[HSE06-D3(BJ)//r2SCAN+rVV10 with a ωB97M-V cluster correction] (101) surface of α-cristobalite SiO₂ with 4.9 Q³ silanols per nm², reaction O-Si(SiCl3)Cl2* + tBuOH → O-Si(SiCl3)Cl(OtBu)* + HCl (co-reactant's ligand exchange; following O-H* + Si2Cl6 → O-Si(SiCl3)Cl2* + HCl; the grafted Si is bonded to one O of the surface; SiCl3 = trichlorosilyl), simulation box cross-sectional area: 1.63 nm2 (remark: not checked against measurements): adsorption energy before reaction (negative if bound) = -0.86 eV, reaction energy (from the separated reactants to the separated products) = -0.36 eV, reaction energy (from the separated reactants to the adsorbed products, before desorption) = -0.80 eV, desorption energy of the gaseous product = 0.44 eV
[DFT-PBEsol] hydroxylated monoclinic HfO2(001), with 7.6 bridging OH per nm², band of the bend of OH bonded to two Hf (the highest in wavenumber of 5 such; one mode per cell) at the reacting site after the step O-H* + (O)2HfCl2* → (O)3HfCl* + HCl (earlier: HfCl4 binds at O-H and loses Cl as HCl, then the grafted group loses Cl as HCl to another O-H; one surface proton had also moved), 1.1 nm² cell (remark: such values missed their lab check in r2SCAN+rVV10; the product may have lower forms): harmonic wavenumber = 1177 cm-1
[B2GP-PLYP-D3(BJ)//ωB97X-D3(BJ)] gas-phase dissociative electron attachment e⁻ + LaCl2(NEt2) → LaCl2⁻ + NEt2 (remark: not checked against measurements): thermochemical threshold energy at 0 K = 2.50 eV
[HISS] Ge3≡Ge• dangling bond near the GeO₂/Ge(111) interface, 0.9 Å into the Ge from interface 2, total charge 0, reaction: Ge• + H2 → Ge-H + H (remark: one path at one site in one model; not checked against measurements): reaction energy from separated reactants to separated products = 1.34 eV